Computed values

formula & symmetry & theory & result \\
\hline
monoclinic GaBr$_{2}$ & Cm & BEEF-vdW & volume per atom 38.4 Å3/atom \\
C2N2Te3 & Pnma & r2SCAN+D3(BJ) & calculated min. direct gap 1.752 eV \\